DFT results

## NiHAsO4·H2O (space group No. 36)
r2SCAN+U results
atomic volume: 11.1 Å³/atom

## Ga4As2O9 (space group No. 150)
r2SCAN+rVV10 results
enthalpy of formation: -1.82 eV per atom